First-principles data

We ran hybrid DFT (HSE06) on the Sr-Nb pair (Sr(Hf)–Nb(Hf)) in baddeleyite-type HfO2 (charge 0, spin 1/2, about C1 symmetry, nucleus: O with 1 O at 2.08 Å and 4 Hf at 2.19 to 2.46 Å, 2.08 Å from the atom with the most spin) (remark: this charge is never the stable one) and found that its net p spin on the atom (in its PAW sphere) is 0.365 electrons.
We ran HSE06 on r²SCAN geometries on an O atom (bonded to 1 In and 2 Ga; 3.40 Å from the defect) at an O vacancy (charge +2; the missing O was bonded to 2 Ga and 1 Zn; nearest metals Ga at 1.6 Å, Ga at 2.4 Å, Zn at 2.7 Å, Ga at 3.0 Å and Ga at 3.5 Å) in amorphous mixed oxide of indium, gallium and zinc in the atomic proportions 1:4:1 (remark: such values missed their lab check; a learned potential made the glass; includes a lasting rearrangement of the glass) and found that its quadrupole coupling C_Q of ¹⁷O is 3.20 MHz.
When the etch step (*Si)3SiBr + H2O(g) + H2O(g) → (*Si)3Si(OH) + HBr(g) + H2O(g) (H2O replacing Br, with a second H2O as the proton's relay) on Si(111):Br (1 Br per top Si) (cell area 1.15 nm²) is calculated with HSE06-D3(BJ)//r²SCAN+rVV10 with a CCSD(T) cluster correction (remark: r2SCAN+rVV10 missed its lab check on barriers), the activation barrier (from the adsorbed state) is 1.81 eV, the transition-state energy (relative to the separated reactants) is 1.36 eV and the reverse barrier (from the adsorbed products) is 1.77 eV.
When the reaction Ru(cymene)(chd)* → Ru(chd)* + cymene* on Ru(10-15) precovered with 0.6 cymene per nm² (1.69 nm² cell, chd: 1,3-cyclohexadiene, cymene: p-cymene) is calculated with rev-vdW-DF2 (remark: the barrier may be far too high, as the path may not begin at the reactant's lowest pose; the search may have missed a lower arrangement of the layer), the Ru-C distance in the transition state (breaking bond) is 3.01 Å, the magnitude of the transition state's imaginary frequency (rigid slab) is 44 cm-1, the net Bader charge on the adsorbate in the transition state is -1.01 e and the zero-point correction to the forward barrier is -0.05 eV.
We ran rev-vdW-DF2 on the band of the Si-O stretch of OH bonded to Si (mixed with the motion of the slab's own bonds; the higher in wavenumber of 2 such; one mode per cell) at the reacting site after the step O-HfI3* + H2S → O-HfI2(SH)* + HI (earlier: HfI4 binds at O-H and loses I as HI) on α-cristobalite SiO2(101) with 4.9 single silanols per nm² (1.6 nm² cell) (remark: not checked against measurements; the product may have lower forms) and found that its infrared intensity (per cell, field normal to the surface) is 0.6 km/mol.
When cyclo[CH2CH2CHCHCH2CHCHCH]_ads → cyclo[CCH2CH2CHCHCHCH2CH]_ads + H_ads at the iridium (100) surface is calculated with harmonic transition-state theory on rev-vdW-DF2 (remark: this method missed its lab check on barriers), the log10 of the forward rate constant in s⁻¹ (200 °C) is 8.9, the log10 of the forward rate constant in s⁻¹ (300 °C) is 9.7, the log10 of the forward rate constant in s⁻¹ (400 °C) is 10.2 and the log10 of the backward rate constant in s⁻¹ (300 °C, per site at unit coverages) is 7.1.
When a substitutional Co impurity at the Si site (Co(Si)) in zinc-blende Si0.5Ge0.5 (F-43m, No. 216) (an ordered alloy, charge 0, spin 1/2, about C3v symmetry, nucleus: Ge with 4 Si at 2.39 to 2.40 Å, 6.05 Å from the atom with the most spin, mean of 3 alike) is calculated with hybrid DFT (HSE06) (remark: may be spin-contaminated; the isotropic part lacks core polarization), the isotropic ⁷³Ge hyperfine coupling a is -5.22 MHz and the axial ⁷³Ge hyperfine coupling b (A∥ = a + 2b) is -0.65 MHz.
We ran LAK on r²SCAN geometries on an O atom (bonded to 4 In at 2.09 to 2.51 Å) in amorphous In-Zn mixed oxide with a molar In-to-Zn ratio of 5:1 (melt-quench model no. 6, without defects) (remark: such values missed their lab check; a learned potential made the glass) and found that its quadrupole coupling C_Q of ¹⁷O is -3.05 MHz.
We ran optB86b-vdW on r²SCAN geometries on Co migration by the vacancy mechanism in TaN (P-62m) (on Ta's site, paired with a vacancy of Ta, rich limits set by the pure elements or spontaneous vacancies, ignoring other compounds) (remark: the same calculation in r2SCAN missed its lab check; may not be converged with the cell's size; a lower path may be missing; diffusion in real samples may be far faster) and found that its activation energy of diffusion with equilibrium vacancies (Ta-rich) is 6.43 eV and its activation energy of diffusion with equilibrium vacancies (N-rich) is 3.75 eV.
We ran transition-state theory on HSE06-D3(BJ)//r²SCAN+rVV10 on the etch step SOCl2(g) → Cl (on 1 Ga) + SOCl (on 1 As) (SOCl2 breaking its S-Cl bond) on (110) face of GaAs with no preadsorbed species (cell area 1.35 nm²) (remark: not checked against measurements; a lower path may exist) and found that its log10 of the rate of crossing the barrier in s⁻¹ (from the gas at 1 Torr, per free site, 600 °C) is 4.1, its log10 of the rate constant of crossing the barrier in s⁻¹ (from the adsorbed state, 25 °C) is 10.3, its log10 of the rate constant of crossing the barrier in s⁻¹ (from the adsorbed state, 250 °C) is 11.2 and its log10 of the rate constant of crossing the barrier in s⁻¹ (from the adsorbed state, 600 °C) is 11.7.
When gaseous SbCl3(SMe2) (name: trichloro(dimethyl sulfide)antimony) is calculated with ωB97X-D3(BJ), the zero-point energy is 2.217 eV.
We ran rev-vdW-DF2 on the reaction CH3CH2I* → C2H5* + I* on Mo(110) precovered with 4.5 N(CH3)2 per nm² (1.12 nm² cell) (remark: this method missed its lab check on clean surfaces' barriers; the program warned about an electronic state; the layer rearranges into a higher form than its reference, and a lower one may exist; the barrier may be too low, as DFT didn't follow the whole path) and found that its activation barrier from the adsorbed reactant is 0.07 eV.